Within transition-state theory on optB88-vdW//r2SCAN+rVV10 (no better than guessing on published processes), the initial uptake of tricarbonyl(trimethylenemethane)ruthenium after the inhibitor ethanol (100 Pa; a layer with a one-molecule gap in each cell wherever it stays) on bare Co(0001) versus amorphous SiO2 with 4.1 OH per nm² (precursor at 10 Pa) (remark: r2SCAN+rVV10 missed its lab check on sticking probabilities; first steps on ideal surfaces, not a film's selectivity; one patch of a glass that a learned potential made; the reference surface relaxed to a lower form; the slab has a lower form; this approach missed its lab check on selectivity; uptake on Co(0001) is rough) is found to have a log10(R_Co(0001)/R_SiO<sub>2</sub>) for uptake at 150 °C of -5.9.